{"formula": "OH-terminated disordered RuO2 layer on Ru(0001) at 3.8 OH/nm², modelling native ruthenium oxide", "case": "HfCl4 adsorbed on a full inhibitor layer of (dimethylamino)trimethylsilane (bound by SiMe3(NMe2) + H* → SiC3H9* + C2H7N; 2.5 per nm²), A = 1.57 nm² per cell", "xc": "r2SCAN+rVV10", "remark": "one patch of a glass that a learned potential made", "closest Hf···H contact, Hf of the molecule to H of an inhibitor [Å]": 3.17, "z(Hf, precursor) − z(top heavy atom, undisturbed layer) [Å]": 2.0, "total Bader charge of the adsorbed molecule [e]": 0.00}
{"formula": "bare molybdenum(110)", "case": "tetrakis(dimethylamido)hafnium adsorbed on a full inhibitor layer of pyridine (bound by pyridine → C5H4N* + ½ H2; 4.6 per nm²), less one molecule per cell,, A = 1.54 nm² per cell", "xc": "r2SCAN+rVV10", "closest Hf···H contact, Hf of the molecule to H of an inhibitor [Å]": 3.19, "z(Hf, precursor) − z(top heavy atom, undisturbed layer) [Å]": 3.7, "total Bader charge of the adsorbed molecule [e]": 0.01}
{"formula": "bare copper(111)", "case": "trichloro(cyclopentadienyl)hafnium adsorbed on a full inhibitor layer of butanethiol (bound by BuSH → C4H9S* + ½ H2; 6.1 per nm²), A = 1.48 nm² per cell", "xc": "r2SCAN+rVV10", "closest Hf···H contact, Hf of the molecule to H of an inhibitor [Å]": 3.30, "z(Hf, precursor) − z(top heavy atom, undisturbed layer) [Å]": 4.1, "total Bader charge of the adsorbed molecule [e]": 0.00}
{"formula": "bare tungsten(110)", "case": "HfCl4 adsorbed on a full inhibitor layer of trimethylamine (bound by NMe3 → C3H8N* + ½ H2; 3.4 per nm²), A = 1.48 nm² per cell", "xc": "r2SCAN+rVV10", "remark": "it binds more strongly between the inhibitors", "closest Hf···H contact, Hf of the molecule to H of an inhibitor [Å]": 2.97, "z(Hf, precursor) − z(top heavy atom, undisturbed layer) [Å]": 2.9, "total Bader charge of the adsorbed molecule [e]": -0.19}
{"formula": "bare ruthenium(0001)", "case": "tetrakis(dimethylamido)hafnium adsorbed on a full inhibitor layer of 2,2,6,6-tetramethyl-3,5-heptanedione (enol) (bound by Hthd → C11H19O2* + ½ H2; 1.9 per nm²), A = 1.57 nm² per cell", "xc": "r2SCAN+rVV10", "closest Hf···H contact, Hf of the molecule to H of an inhibitor [Å]": 3.16, "z(Hf, precursor) − z(top heavy atom, undisturbed layer) [Å]": 3.3, "total Bader charge of the adsorbed molecule [e]": 0.01}
{"formula": "amorphous HfO2 with 6.7 OH/nm²", "case": "tetrakis(dimethylamido)hafnium adsorbed on a full inhibitor layer of bis(dimethylamino)dimethylsilane (bound by SiMe2(NMe2)2 + H* → SiC4H12N* + C2H7N; 1.7 per nm²), A = 1.19 nm² per cell", "xc": "r2SCAN+rVV10", "remark": "one patch of a glass that a learned potential made", "closest Hf···H contact, Hf of the molecule to H of an inhibitor [Å]": 3.09, "z(Hf, precursor) − z(top heavy atom, undisturbed layer) [Å]": 0.4, "total Bader charge of the adsorbed molecule [e]": 0.01}
{"formula": "bare Pt(111)", "case": "HfCl4 adsorbed on a full inhibitor layer of 3-hexyne (bound by hexyne → C6H9* + ½ H2; 3.0 per nm²), 1.67 nm² cell", "xc": "r2SCAN+rVV10", "closest Hf···H contact, Hf of the molecule to H of an inhibitor [Å]": 3.28, "z(Hf, precursor) − z(top heavy atom, undisturbed layer) [Å]": 2.1, "total Bader charge of the adsorbed molecule [e]": 0.00}
{"formula": "OH-covered wurtzite CoO(0001) (5.7 bridging OH/nm²) as a model for the native oxide on Co", "case": "tetrakis(dimethylamido)hafnium adsorbed on a full inhibitor layer of butanethiol (bound by BuSH + OH* → C4H9S* + H2O; 5.7 per nm²), less one molecule per cell,, A = 1.40 nm² per cell", "xc": "r2SCAN+rVV10", "closest Hf···H contact, Hf of the molecule to H of an inhibitor [Å]": 3.41, "z(Hf, precursor) − z(top heavy atom, undisturbed layer) [Å]": 3.3, "total Bader charge of the adsorbed molecule [e]": 0.02}
{"formula": "amorphous Ta2O5 with 4.7 OH/nm²", "case": "HfCl4 adsorbed on a full inhibitor layer of butylphosphonic acid (bound by BuPO3H2 + OH* → PC4H10O3* + H2O; 4.7 per nm²), A = 1.27 nm² per cell", "xc": "r2SCAN+rVV10", "remark": "one patch of a glass that a learned potential made; the slab has a lower form", "closest Hf···H contact, Hf of the molecule to H of an inhibitor [Å]": 3.04, "z(Hf, precursor) − z(top heavy atom, undisturbed layer) [Å]": 0.9, "total Bader charge of the adsorbed molecule [e]": 0.01}
{"formula": "amorphous SiO2 with 4.1 OH per nm²", "case": "(cyclopentadienyl)tris(dimethylamido)hafnium adsorbed on a full inhibitor layer of butylphosphonic acid (bound by BuPO3H2 + OH* → PC4H10O3* + H2O; 3.4 per nm²), less one molecule per cell,, 1.45 nm² cell", "xc": "r2SCAN+rVV10", "remark": "one patch of a glass that a learned potential made; the slab has a lower form", "closest Hf···H contact, Hf of the molecule to H of an inhibitor [Å]": 3.37, "z(Hf, precursor) − z(top heavy atom, undisturbed layer) [Å]": -1.2, "total Bader charge of the adsorbed molecule [e]": 0.04}
{"formula": "bare cobalt(0001)", "case": "HfCl4 adsorbed on a full inhibitor layer of ethanol (bound by EtOH → C2H5O* + ½ H2; 5.4 per nm²), less one molecule per cell,, A = 1.47 nm² per cell", "xc": "r2SCAN+rVV10", "remark": "it binds more strongly between the inhibitors; the reference layer relaxed to a lower form", "closest Hf···H contact, Hf of the molecule to H of an inhibitor [Å]": 2.93, "z(Hf, precursor) − z(top heavy atom, undisturbed layer) [Å]": 3.0, "total Bader charge of the adsorbed molecule [e]": -0.01}
{"formula": "amorphous InGaZnO4 with 6.9 OH per nm²", "case": "tetrakis(dimethylamido)hafnium adsorbed on a full inhibitor layer of butanethiol (bound by BuSH + OH* → C4H9S* + H2O; 5.2 per nm²), less one molecule per cell,, 1.16 nm² cell", "xc": "r2SCAN+rVV10", "remark": "one patch of a glass that a learned potential made; the slab has a lower form", "closest Hf···H contact, Hf of the molecule to H of an inhibitor [Å]": 3.17, "z(Hf, precursor) − z(top heavy atom, undisturbed layer) [Å]": 1.6, "total Bader charge of the adsorbed molecule [e]": 0.02}
{"formula": "bare TiN(100) slab", "case": "tetrakis(dimethylamido)hafnium adsorbed on a full inhibitor layer of pyridine (bound by pyridine → C5H4N* + ½ H2; 4.5 per nm²), less one molecule per cell,, A = 1.78 nm² per cell", "xc": "r2SCAN+rVV10", "remark": "its electronic state is in doubt", "closest Hf···H contact, Hf of the molecule to H of an inhibitor [Å]": 3.29, "z(Hf, precursor) − z(top heavy atom, undisturbed layer) [Å]": 3.4, "total Bader charge of the adsorbed molecule [e]": 0.01}